Compound & Space group & Method & Plasma frequency ω$_{p}$ [eV] & Square root of the mean-square Fermi velocity [×10⁵ m/s] & Figure of merit ρ$_{0λ}$ [×10⁻¹⁶ Ω m²] & Plasma frequency along the direction where it is lowest [eV] & Highest plasma frequency ω$_{p}$ in any direction [eV] & ρλ along the most favorable axis [×10⁻¹⁶ Ω m²] \\
\hline
Zn$_{5}$Ga$_{2}$Al$_{12}$ & Immm & r2SCAN meta-GGA & 8.71 & 11.6 & 7.99 & 8.35 & 9.20 & 7.36 \\